First-principles data

diamond cubic Si (space group Fd-3m), Zn on Si's site next to interstitial H, charge 0, spin 1/2, about C1 symmetry, nucleus: Si with 4 Si at 2.36 to 2.37 Å, 3.76 Å from the atom with the most spin; PBEsol on HSE06 geometries (remark: probably depends on the cell's size); net spin on the atom (in its Voronoi cell) 0.024 electrons